Computed values

Q: What does sX-LDA give for AlInN2 (space group Pmn21)?
A: The calculated energy gap is 1.8 eV.
Experiment gives Al0.5In0.5N (alloy, wurtzite, P63mc) an optical gap of 2.56 eV (film, sputtered on sapphire, degenerate n-type 10^20-10^21 cm-3, Burstein-Moss shifted).